Computed values

At the PET-OMat-S (machine-learned potential) level, AuNiPdTi (I4̄m2, #119) shows a modulus of rigidity (Hill average) of 60.80 GPa, a polycrystalline Young's modulus (Hill) of 163.3 GPa, a single-crystal elastic constant C11 of 213.2 GPa, a single-crystal elastic constant C12 of 164.5 GPa, a single-crystal elastic constant C13 of 141.0 GPa and a single-crystal elastic constant C33 of 239.9 GPa.

At the HSE06 level, Ir₃Rh (Fmmm, #69) shows a N(E) within ~0.4 eV of E_F of 0.762 states/eV per atom.

At the rVV10 level, a tellurium dopant on a bromine site (Te_Br) in BrCuH₆N₂ (C2/c, #15) (doped with 16.7% tellurium) shows a net spin magnetisation per cell of 1 μ_B and a maximum spin magnetic moment on a single atom of 0.211 μ_B.

At the r2SCAN level, GaHf₂Nb (P4/mmm, #123) shows a N(E) within ~0.2 eV of E_F of 0.932 states/eV per atom and an average Fermi velocity of 3.876 10⁵ m/s.

According to BEEF-vdW, Al₂AsIn₃N₄ (Cm, #8) has a N(E) within ~0.4 eV of E_F of 0.066 states/eV per atom.

According to mBEEF, the (100) AlBaInPd₂ surface (P4/nmm, #129) (film 9.1 angstroms in thickness) (remark: doubtful: it includes the strain energy of another functional's geometry) has an E_surf of 0.74 J m-2.

According to vdW-DF3-opt2, a neutral magnesium-on-copper antisite defect (Mg_Cu) in CaCu₂Mg₂ (C2/m, #12) (45 atoms per supercell) has a N(E) within ~0.4 eV of E_F of 0.459 states/eV per atom.

At the r2SCAN+D3(BJ) level, a neutral hafnium-on-tantalum antisite defect (Hf_Ta) in HfS₂TaTe₂ (P3m1, #156) (24 atoms per supercell) shows a mean radial shift ⟨Δr⟩ of the defect's first neighbours (negative if inward) of 0.040 Å and a max. displacement of host atoms of 0.068 Å.

At the HSE06 level, NScTi (Pnma, #62) shows a N(E) within ~0.4 eV of E_F of 0.512 states/eV per atom.

At the MS1 level, the (100) ScSnSr surface (P4/nmm, #129) (film 7.2 angstroms in thickness) shows a work function of 3.11 eV.

At the r2SCAN level, Hf₄NiSi (P4/mcc, #124) shows a lattice parameter along the a axis of 6.477 Å, a c-axis length of 5.210 Å, a calculated density of 12.17 g/cm3, an average nearest-neighbor distance ⟨d_NN⟩ of 2.686 Å and a minimum nearest-neighbour distance of 2.605 Å.

According to PBEsol, the (100) Cs₂I₄Mg surface (I4/mmm, #139) (film 14.5 angstroms in thickness) has an E_surf of 0.13 J m-2.

At the r2SCAN level, a neutral tungsten vacancy (V_W) (site 3 of 3) in C₆NbTa₂W₃ (Cm, #8) (24 atoms per supercell) shows a N(E) within ~0.4 eV of E_F of 0.433 states/eV per atom.

According to PBEsol, an aluminum dopant on an indium site (Al_In) (site 3 of 3) in In₆Ni (P4/mmm, #123) (1/24 substitution) has a N(E) within ~0.4 eV of E_F of 0.489 states/eV per atom.

According to optB88-vdW, AgAl₂CuSe₄ (Amm2, #38) has a conduction-band effective mass of 0.11 m_e.

According to BLYP, a manganese dopant on a niobium site (Mn_Nb) (site 1 of 2) in Nb₃Ni₅Sb₅ (C2, #5) (1/6 substitution) (remark: doubtful: the moment doesn't fit the electron count, so bands are partly filled on this k-mesh) has a net spin magnetisation per cell of 2.128 μ_B and a maximum spin magnetic moment on a single atom of 3.419 μ_B.